Calculated properties

Compound, Space group, Case, Method, Remark, Result
TiV3, Cmcm, "(001) surface, 8.4 Å film", MVS, -, density of electronic states g(E) within roughly 0.2 eV on either side of the Fermi level 1.303 states/eV per atom
CuGaAl, P4/nmm, "(100) surface, 16.3 Å film", r²SCAN+D3(BJ), -, density of electronic states g(E) within roughly 0.2 eV on either side of the Fermi level 0.313 states/eV per atom
Nb5Se4, I4/m, -, r²SCAN+SOC, -, density of electronic states g(E) within roughly 0.2 eV on either side of the Fermi level 0.512 states/eV per atom
(100) SrLaSi4 surface, I-4m2, 6.6 Å thick layer, DFT-PBEsol, -, density of electronic states g(E) within roughly 0.2 eV on either side of the Fermi level 0.468 states/eV per atom
(001) CaNiSi2 surface, Cmcm, 3.9 Å thick layer, DFT-r2SCAN, -, density of electronic states g(E) within roughly 0.2 eV on either side of the Fermi level 0.596 states/eV per atom
(11-20) Ni2CuIn2 surface, P3m1, 6.3 Å thick layer, DFT-PBEsol, -, density of electronic states g(E) within roughly 0.2 eV on either side of the Fermi level 0.619 states/eV per atom
MgLaNi2P2, P-3m1, -, DFT-PBEsol, -, density of electronic states g(E) within roughly 0.2 eV on either side of the Fermi level 0.479 states/eV per atom; modulus of rigidity (Hill average) 62.49 GPa; polycrystalline Young's modulus (Hill) 160.5 GPa; C11 246.0 GPa; C12 80.49 GPa; C13 91.25 GPa
NiAuSnBi, P3m1, "(11-20) surface, 8.4 Å film", DFT-r2SCAN, -, density of electronic states g(E) within roughly 0.2 eV on either side of the Fermi level 0.621 states/eV per atom
Ni3Ge, I4/mmm, -, WC, -, density of electronic states g(E) within roughly 0.2 eV on either side of the Fermi level 0.670 states/eV per atom; ⟨v_F⟩ 3.625 10⁵ m/s
CaAu2GaAl, P4/nmm, "(100) surface, 8.6 Å film", DFT-HSE06, doubtful, density of electronic states g(E) within roughly 0.2 eV on either side of the Fermi level 0.289 states/eV per atom
Cu2VS4, P-42m, "2D slab, 1 monolayer", DFT (LDA), -, density of electronic states g(E) within roughly 0.2 eV on either side of the Fermi level 0.922 states/eV per atom
(100) RbCuFCl2 surface, I4/mcm, 3.6 Å thick layer, DFT-HSE06, "doubtful: the k-mesh, or the interpolation on it, may be too coarse", density of electronic states g(E) within roughly 0.2 eV on either side of the Fermi level 0.219 states/eV per atom
Pt2Ag5, -, "thin film exposing the (100) face, approximately 9 Å thick, {310} in cubic notation, with gold replacing the outermost silver", DFT-PBEsol, doubtful, density of electronic states g(E) within roughly 0.2 eV on either side of the Fermi level 0.351 states/eV per atom
NbCuSe2, P63mc, -, DFT-PBEsol, -, density of electronic states g(E) within roughly 0.2 eV on either side of the Fermi level 0.073 states/eV per atom
Ta3WRu2, -, "thin film exposing the (101) face, parent-cubic {310} orientation, with a thickness of about 9 Å", N12, -, density of electronic states g(E) within roughly 0.2 eV on either side of the Fermi level 0.878 states/eV per atom
(11-20) Ta4CN3 surface, P-6m2, 4.4 Å thick layer, DFT-PBEsol, -, density of electronic states g(E) within roughly 0.2 eV on either side of the Fermi level 0.980 states/eV per atom
Cu2RhSe4, P2/m, -, DFT-HSE06, -, density of electronic states g(E) within roughly 0.2 eV on either side of the Fermi level 0.374 states/eV per atom
(11-20) ZrAuIn surface, P63mc, 11.4 Å thick layer, DFT-HSE06, -, density of electronic states g(E) within roughly 0.2 eV on either side of the Fermi level 0.529 states/eV per atom
ScGeSe3, Cmc21, -, DFT-r2SCAN, -, density of electronic states g(E) within roughly 0.2 eV on either side of the Fermi level 0.233 states/eV per atom
(010) CsRbO2Cl surface, Cm, 9.7 Å thick layer, DFT-r2SCAN, -, density of electronic states g(E) within roughly 0.2 eV on either side of the Fermi level 1.341 states/eV per atom
Pt5Au4, I4/mmm, -, DFT-PBEsol, -, density of electronic states g(E) within roughly 0.2 eV on either side of the Fermi level 0.779 states/eV per atom
(010) Ag5In2Sn2 surface, P-1, 5.1 Å thick layer, DFT-PBEsol, doubtful, density of electronic states g(E) within roughly 0.2 eV on either side of the Fermi level 0.360 states/eV per atom
Ag4In, R-3m, "(10-11) surface, 10.3 Å film", DFT (LDA), doubtful, density of electronic states g(E) within roughly 0.2 eV on either side of the Fermi level 0.290 states/eV per atom
Zr2MoGe6, C222, -, DFT (LDA), -, density of electronic states g(E) within roughly 0.2 eV on either side of the Fermi level 0.290 states/eV per atom
(110) Hf2NiAg3 surface, P4mm, 4.8 Å thick layer, DFT-HSE06, -, density of electronic states g(E) within roughly 0.2 eV on either side of the Fermi level 0.534 states/eV per atom; spin polarisation of the electronic states near the Fermi level 0.88 %; maximum site-projected spin moment 0.043 Bohr magnetons
Ag5Cu4, P31m, "(10-10) surface, 8.3 Å film", DFT-r2SCAN, doubtful, density of electronic states g(E) within roughly 0.2 eV on either side of the Fermi level 0.262 states/eV per atom
(001) Rh2Si surface, Pnma, 11.1 Å thick layer, SCAN+rVV10, -, density of electronic states g(E) within roughly 0.2 eV on either side of the Fermi level 0.710 states/eV per atom
(100) MgLaIrGe2 surface, I-4m2, 12.5 Å thick layer, DFT-HSE06, -, density of electronic states g(E) within roughly 0.2 eV on either side of the Fermi level 0.346 states/eV per atom
(001) rock-salt plutonium monoantimonide surface, -, 15.4 Å thick layer, WC, -, density of electronic states g(E) within roughly 0.2 eV on either side of the Fermi level 4.820 states/eV per atom; spin polarisation of the electronic states near the Fermi level 97.19 %; maximum site-projected spin moment 4.953 Bohr magnetons
(010) Au7Ag5 surface, C2/m, 8.6 Å thick layer, DFT (LDA), doubtful, density of electronic states g(E) within roughly 0.2 eV on either side of the Fermi level 0.327 states/eV per atom
Mn2Fe3Pt2Ni3, P4mm, -, r²SCAN+rVV10, not the ground state, density of electronic states g(E) within roughly 0.2 eV on either side of the Fermi level 0.732 states/eV per atom; spin polarisation of the electronic states near the Fermi level -57.77 %; maximum site-projected spin moment 4.068 Bohr magnetons
(110) Pt4Pd5Zn4 surface, I4/m, 6.8 Å thick layer, DFT-HSE06, -, density of electronic states g(E) within roughly 0.2 eV on either side of the Fermi level 0.365 states/eV per atom